Task: estimate the GW (G0W0 from PBE) result for ordered AlAs0.5Sb0.5 in No. 156 (under uniaxial strain of +2% in the [0001] direction).
Answer: calculated smallest direct gap 0.681 eV

Task: estimate the GGA-PBEsol result for PdSb in P63/mmc (started as wurtzite).
Answer: density of states within about 0.2 eV of the Fermi level 0.651 states/eV per atom and energy relative to the P63/mmc structure 320.4 meV/atom